First-principles data

Crystal  System  Method  Remark  Result
methylated amorphous SiO₂ with 2.8 Si-CH₃/nm² and 1.4 OH/nm² (model of SiOCH)  reaction O-[C3H9Si]* + Ru(EtCp)2 → O-Ru(EtCp)* + [C3H9Si]EtCp (Ru(EtCp)2 = bis(ethylcyclopentadienyl)ruthenium) at a full inhibitor layer of (dimethylamino)trimethylsilane (bound by SiMe3(NMe2) + H* → SiC3H9* + C2H7N; 0.7 per nm²), 1.45 nm² cell  optB88-vdW//r2SCAN+rVV10  not checked against measurements; one patch of a glass that a learned potential made; the slab may have a lower form  reaction energy with the products still adsorbed, referenced to the separated reactants 2.01 eV; E(separated products) − E(separated reactants) 3.31 eV
the reaction MoF6* + BH2* → MoF5* + BH2F* on Mo(110)  -  rev-vdW-DF2  this method puts whole depositions too far uphill; an adsorbed state has a lower form, perhaps behind a barrier  surface reaction energy ΔE, each adsorbate in its own cell -1.61 eV
reaction dmpd* → CH3C(CH2)CHC(CH2)CH2* + H* on Ru(10-15)  dmpd: 2,4-dimethylpentadienyl  RPBE//rev-vdW-DF2  not checked against measurements  surface reaction energy ΔE, each adsorbate in its own cell 0.08 eV
reaction SiH3Cl* → SiH2Cl* + H* on Si-terminated CoSi2(111) precovered with 5.4 SiCl per nm²  1.12 nm² cell  r2SCAN+rVV10//rev-vdW-DF2  not checked against measurements  surface reaction energy ΔE, each adsorbate in its own cell -0.96 eV
H-terminated Si(001)-(2×1) except at the reaction site  reaction Cl* + H* → HCl(g) (recombinative desorption) at the two atoms of one dimer (Si-Cl and Si-H), 2.36 nm² cell  rev-vdW-DF2//r2SCAN+rVV10  not checked against measurements  reaction energy with products at infinite separation 2.82 eV